formula & space group & case & functional & remark & ω_max(Γ) [cm-1] \\
\hline
Ga2NiRh3 & P-3m1 & strained +0.75% in shear between [0001] and [11-20] & r²SCAN & without LO-TO splitting & 244 \\
Cd2CuGaS4 & I-4 & - & PBEsol & without LO-TO splitting & 343 \\
Fe2MnNi & I4/mmm & - & MACE-MPA-0 (machine-learned potential) & without LO-TO splitting & 239 \\
CsP3 & I4/mcm & - & r2SCAN+D3(BJ)-ATM & without LO-TO splitting & 827 \\
La2P2PdPt & P-6m2 & +2% (0001) biaxial strain & BLYP & without LO-TO splitting & 209 \\
Ag3KSe4Zr & P-43m & - & PET-OMat-S (machine-learned potential) & without LO-TO splitting & 273 \\
CGeSiSn & Cc & at a pressure of 5 GPa & HSE06 & without LO-TO splitting & 796 \\
LaMg2O6Ta & R-3 & - & CAM-B3LYP & without LO-TO splitting & 795 \\
KS2Sc & P-3m1 & - & PET-OMAD-S+D3(BJ) (machine-learned potential) & without LO-TO splitting & 351 \\
Cl2FHSr2 & P-4m2 & - & r²SCAN & without LO-TO splitting & 916 \\
Al3AsP2 & P-4m2 & at a pressure of 4 GPa & r²SCAN & without LO-TO splitting & 495 \\
FeS & P4/nmm & +1% uniaxial strain along [100] & rVV10 & without LO-TO splitting & 391 \\